Calculated properties

| Compound | Symmetry | Case | experiment | Theory | Remark | Result |
|---|---|---|---|---|---|---|
| Zr2HfBiN4 | P2/m, no. 10 | - | - | DFT (LDA) | doubtful: it includes the strain energy of another functional's geometry | formation energy per atom -1.3 eV atom⁻¹ |
| SiGa | I-4m2 | - | - | DFT-PBEsol | - | theoretical band gap 0.0 eV |
| Bi2SbGaS6 | R3m, no. 160 | under 1.5 GPa pressure | - | r2SCAN+D4 | - | average electron effective mass 0.28 mₑ |
| SnZnTm | P63/mmc, no. 194 | - | - | DFT-HSE06 | - | density of states within about 0.2 eV of the Fermi energy 0.232 states/eV per atom; spin polarization near EF -21.49 %; largest local magnetic moment (spin contribution) 1.047 Bohr magnetons |
| RuCuAl2 | Imm2 | - | - | MACE-MPA-0 (machine-learned potential) | - | volume per atom 14 Å^3/atom |
| CaGeTe2 | Imma, no. 74 | - | - | DFT-HSE06 | - | volume per atom 30 Å^3/atom |
| cubic TaPb2ScO6 | Fm-3m, no. 225 | under 12 GPa pressure | - | DFT-r2SCAN | - | average electron effective mass 0.28 mₑ |
| RbBrCl2 | R-3m, no. 166 | -2% (0001) biaxial strain | - | RS-DDH | - | theoretical direct band gap 5.257 eV |
| Hg5CdS2Te4 | P3m1, no. 156 | - | - | SG4 | - | c44 11.58 GPa; νH 0.362; polycrystalline longitudinal sound velocity 2.888 km/s; shear sound speed (polycrystalline) 1.341 km/s; ΘD (elastic) 142.7 K |
| FeCo2Ga4 | I4/mmm | +1.2% biaxial strain in the (001) plane | - | DFT-PBEsol | - | unit cell dimension a 5.670 Å; ρ 8.327 g cm⁻³; mean nearest-neighbour distance 2.447 Å; shortest Ga–X distance (X in the first shell) 2.447 Å; longest Ga–neighbour distance in the first coordination sphere 2.447 Å; out-of-plane strain ε⊥ for the (001) orientation -1.385 % |
| PbNb2O6 | Pmma | - | PbNb2O6 (changbaiite, R3m): refractive index 2.476 (at 589 nm, along c) | DFT-PBEsol | - | threshold energy for strong absorption (10 per micrometer) 2.833 eV; power reflection coefficient at 589 nm 23.68 %; optical constant n at 589 nm 2.896; k at 589 nm 0.000; optical constant n at 193 nm 1.489; k at 193 nm 1.333 |
| Hg4MgS2Se3 | R3m, no. 160 | -1.5% (0001) biaxial strain | - | DFT-PBEsol | - | energy difference ΔE with respect to the unstrained lattice 3.405 meV per atom; average in-plane stress (σxx + σyy)/2 (tensile > 0) -1.317 GPa |